Simulation summary

Compound & Space group & Theory & Result \\
\hline
monoclinic Cs2MgNp2Se6 & C2/m, No. 12 & r2SCAN+rVV10 & minimum Mg–Se interatomic distance 2.81 Å; minimum Np–Se interatomic distance 2.83 Å; minimum Cs–Se interatomic distance 3.58 Å \\
monoclinic Ag2Mn3O8 & C2/m, No. 12 & r2SCAN+U & minimum Mn–O interatomic distance 1.85 Å; minimum Ag–O interatomic distance 2.15 Å \\
orthorhombic LaCo2Al3 & Cmcm, No. 63 & r2SCAN & minimum Co–Al interatomic distance 2.42 Å; minimum La–Al interatomic distance 3.25 Å \\
orthorhombic Sc11Ni4Ga9 & Cmmm, No. 65 & r2SCAN & minimum Sc–Ni interatomic distance 2.53 Å; minimum Ni–Ga interatomic distance 2.66 Å; minimum Sc–Ga interatomic distance 2.84 Å \\
SiH2 & P21/m & r2SCAN+rVV10 & minimum Si–H interatomic distance 1.49 Å \\
monoclinic C8H16Cl2O2Pt & C2/c, No. 15 & r2SCAN+rVV10 & minimum H–C interatomic distance 1.09 Å; minimum C–O interatomic distance 1.29 Å; minimum Pt–C interatomic distance 1.94 Å; minimum Pt–Cl interatomic distance 2.39 Å \\
monoclinic Ca5Zn4 & C2/m, No. 12 & r2SCAN & distance between nearest zinc atoms 2.53 Å; minimum Ca–Zn interatomic distance 3.09 Å \\
tetragonal Ni2CuZn & I4/mmm, No. 139 & r2SCAN & minimum Ni–Cu interatomic distance 2.48 Å; minimum Ni–Zn interatomic distance 2.48 Å \\
monoclinic C2H2BF3IN & P21/c, No. 14 & r2SCAN+rVV10 & minimum C–H interatomic distance 1.09 Å; minimum C–N interatomic distance 1.15 Å; minimum B–F interatomic distance 1.37 Å; minimum C–I interatomic distance 2.15 Å \\
tetragonal Sc4Rh3Au & P4/mmm, No. 123 & r2SCAN & minimum Sc–Rh interatomic distance 2.78 Å; minimum Sc–Au interatomic distance 2.93 Å \\
rhombohedral Ba4Ru3TaO12 & R-3m, No. 166 & r2SCAN & minimum Ta–O interatomic distance 1.99 Å; minimum Ru–O interatomic distance 2.00 Å; minimum Ba–O interatomic distance 2.79 Å \\
triclinic C15H10Cl2N2O2 & P-1, No. 2 & r2SCAN+rVV10 & minimum H–N interatomic distance 1.03 Å; minimum C–H interatomic distance 1.08 Å; minimum C–O interatomic distance 1.23 Å; distance between nearest nitrogen atoms 1.29 Å; minimum C–N interatomic distance 1.33 Å; distance between nearest carbon atoms 1.38 Å \\
rhombohedral cobalt metagermanate & R-3, No. 148 & r2SCAN+U & minimum Ge–O interatomic distance 1.87 Å; minimum Co–O interatomic distance 2.02 Å \\
ZrTa2Mo & Immm & r2SCAN & minimum Ta–Mo interatomic distance 2.73 Å; minimum Zr–Mo interatomic distance 2.89 Å \\
LiCeOTe & P4/nmm & r2SCAN & minimum Ce–O interatomic distance 2.38 Å; minimum Li–Te interatomic distance 2.74 Å \\
tetragonal double perovskite Sr2CdWO6 & - & r2SCAN & minimum W–O interatomic distance 1.92 Å; minimum Cd–O interatomic distance 2.24 Å; minimum Sr–O interatomic distance 2.58 Å \\
orthorhombic CsSnPS4 & Pnma, No. 62 & r2SCAN+rVV10 & minimum P–S interatomic distance 2.01 Å; minimum Sn–S interatomic distance 2.69 Å; minimum Cs–S interatomic distance 3.43 Å \\
V5TcSi2 & P-4m2 & r2SCAN & distance between nearest vanadium atoms 2.32 Å; minimum V–Tc interatomic distance 2.36 Å; minimum V–Si interatomic distance 2.60 Å \\
tetragonal Rb2CdBr2Cl2 & I4/mmm, No. 139 & r2SCAN+rVV10 & minimum Cd–Cl interatomic distance 2.60 Å; minimum Cd–Br interatomic distance 2.74 Å; minimum Rb–Br interatomic distance 3.39 Å \\
monoclinic SnTaS4 & C2/m, No. 12 & r2SCAN+rVV10 & minimum Ta–S interatomic distance 2.45 Å; minimum Sn–S interatomic distance 2.59 Å \\
monoclinic Na3MoBr7 & Cm, No. 8 & r2SCAN+U+rVV10 & minimum Mo–Br interatomic distance 2.52 Å; minimum Na–Br interatomic distance 2.74 Å \\
Mg3Pd12Zn & P4/mmm & r2SCAN & distance between nearest palladium atoms 2.73 Å; minimum Pd–Zn interatomic distance 2.73 Å; minimum Mg–Pd interatomic distance 2.77 Å \\
monoclinic C12H12Cl4Cu2N6 & C2/c, No. 15 & r2SCAN+rVV10 & minimum N–H interatomic distance 1.02 Å; minimum C–H interatomic distance 1.08 Å; minimum C–N interatomic distance 1.32 Å; minimum Cu–N interatomic distance 1.99 Å; minimum Cu–Cl interatomic distance 2.25 Å; minimum H–Cl interatomic distance 2.26 Å \\
trigonal ordered SrNi2Ge0.5Si0.5 & P-3m1, No. 164 & r2SCAN & minimum Ni–Si interatomic distance 2.36 Å; minimum Ni–Ge interatomic distance 2.37 Å; minimum Sr–Ni interatomic distance 2.94 Å \\
Y2Ni3PdP4 & P-4m2 & r2SCAN & minimum Ni–P interatomic distance 2.25 Å; minimum Pd–P interatomic distance 2.40 Å; minimum Y–P interatomic distance 2.98 Å \\
tetragonal LaYSi & P4/nmm, No. 129 & r2SCAN & minimum Y–Si interatomic distance 3.03 Å; minimum La–Si interatomic distance 3.21 Å \\
Ta4Nb5Rh & P4/mmm & r2SCAN & minimum Nb–Rh interatomic distance 2.79 Å; minimum Ta–Nb interatomic distance 2.83 Å \\
orthorhombic K2YbMoO4(PO4) & Ibca, No. 73 & r2SCAN & minimum P–O interatomic distance 1.53 Å; minimum Mo–O interatomic distance 1.75 Å; minimum Yb–O interatomic distance 2.25 Å; minimum K–O interatomic distance 2.69 Å \\
orthorhombic Y5Ru2Te2 & Cmcm, No. 63 & r2SCAN+rVV10 & distance between nearest ruthenium atoms 2.61 Å; minimum Y–Ru interatomic distance 2.83 Å; minimum Y–Te interatomic distance 3.16 Å \\
tetragonal Cu2ZnAl & P4/mmm, No. 123 & r2SCAN & minimum Cu–Al interatomic distance 2.54 Å; minimum Cu–Zn interatomic distance 2.54 Å \\
orthorhombic Hf3S & Cmcm, No. 63 & r2SCAN & minimum Hf–S interatomic distance 2.62 Å \\
orthorhombic EuNiGeSi & Cmcm, No. 63 & r2SCAN & minimum Ni–Si interatomic distance 2.31 Å; minimum Ni–Ge interatomic distance 2.36 Å; minimum Eu–Ge interatomic distance 3.11 Å \\